[r2SCAN with HSE06 band edges] zircon-type ZrSiO4, interstitial Ni (Ni_{i}) (remark: a lower state may be missing): no-phonon line energy for hole trapping by the defect in charge state +1 = 3.34 eV, reorganization energy for hole capture by the q = +1 defect = 1.32 eV, mean phonon energy ħω for hole capture at q = +1 = 59 meV, lower bound on the electron–phonon coupling strength (Huang–Rhys S) for hole capture at defect charge +1 = 22.3, classical activation energy for non-radiative capture of a hole by the defect with charge +1 = 0.78 eV, PL FWHM (300 K, hole capture, initial charge +1) = 0.73 eV
[ωB97X-D3(BJ)] gaseous GaMe3(thf)⁺, doublet, cation of: trimethyl(tetrahydrofuran)gallium: Hirshfeld charge on Ga = 0.54 e, least positive Hirshfeld (stockholder) charge on one coordinated methyl group = -0.07 e, highest signed partial charge on one Me ligand (Hirshfeld partitioning) = 0.21 e, summed Hirshfeld atomic charges of the THF ligand = 0.39 e, Hirshfeld ρs(Ga) = 0.12, minimum Hirshfeld spin population of an individual coordinated methyl group = 0.05
[LAK on r2SCAN geometries] amorphous In-Ga oxide (In:Ga = 2:1), In atom (neighbours O at 2.06, 2.11, 2.17, 2.18, 2.36 and 2.39 Å; nearest metal Ga at 3.16 Å; 2.43 Å from the defect) at interstitial H (charge +1; as a hydroxyl; nearest metals In at 2.4 Å, In at 2.4 Å, In at 3.0 Å, Ga at 3.1 Å and Ga at 3.1 Å) (remark: such values missed their lab check, which had only other elements; a learned potential made the glass; the sign means little, as η is near 1): nuclear quadrupole interaction constant C_Q(¹¹⁵In) = 289 MHz, quadrupolar asymmetry parameter ηQ = 1
[HSE06 on r2SCAN geometries] amorphous indium gallium zinc oxide with an atomic ratio of In:Ga:Zn = 1:2:1, In atom (bonded to 5 O at 2.04 to 2.19 Å), undefected host, quenched structure no. 8 (remark: such values missed their lab check, which had only other elements; a learned potential made the glass): nuclear quadrupole interaction constant C_Q(¹¹⁵In) = 302 MHz
[HSE06 on r2SCAN geometries] bulk AlAs (F-43m) in which 3.12% of the arsenic sites are occupied by carbon (impurity density 6.8×10²⁰ cm⁻³), without spin-orbit coupling, periodic arrangement of neutral dopant atoms, undoped bulk r2SCAN cell dimensions (remark: this method missed its lab check): calculated change in Eg on adding as many holes to the undoped host in jellium = 0.004 eV, m*h,opt of the undoped host at matched carrier density with jellium compensation = 0.529 m0, unscreened plasma energy Ep of the host crystal with the same hole density compensated by jellium instead of dopant ions = 1.33 eV
[DFT (r2SCAN)] diffusion of the pair of substitutional As and a vacancy on Si sites along the coincidence interface of C54 TiSi2(001) with Si-terminated 3C-SiC(111), 3:7 surface cell match, 10.7° rotation, SiC strained by 1.6% and 1%, a < b < c setting (remark: this method missed its lab check; an idealized interface): E_seg relative to the same defect in bulk TiSi2 (negative = bound) = -2.20 eV
[DFT (r2SCAN)] Ga-Zn-O in the amorphous phase (Ga:Zn at. ratio 2:1), O atom (bonded to 2 Ga and 1 Zn; 3.90 Å from the defect) at an O vacancy (charge +2; the missing O was bonded to 3 Ga; nearest metals Ga at 2.0 Å, Ga at 2.5 Å, Ga at 3.1 Å, Ga at 3.5 Å and Ga at 3.5 Å) (remark: not checked against measurements; a learned potential made the glass; without the cell's charged background, about 0.2 eV higher per unit of positive charge; with the core hole its sign may differ): O 1s XPS binding energy shift (initial-state approximation) referenced to the mean of all O sites in the defect-free film = -0.29 eV, O 1s binding energy shift in the initial-state approximation, relative to the same atom without the defect = -0.08 eV
[harmonic transition-state theory on rev-vdW-DF2] the reaction SiH2Cl2* → SiHCl2* + H* on Si-terminated TaSi2(10-12) precovered with 7.9 Br per nm², 1.53 nm² cell (remark: this method missed its lab check on clean surfaces' barriers; the surface itself rearranges; the layer rearranges into a higher form than its reference, and a lower one may exist; the layer has a lower arrangement that the search missed; may include a further rebuilding of the surface; the barrier may be far too high, as the top wasn't joined to the reactant; no saddle, as the path falls straight to the products): log10 of the backward rate constant in site⁻¹ s⁻¹ at 300 °C and unit coverages = 3.6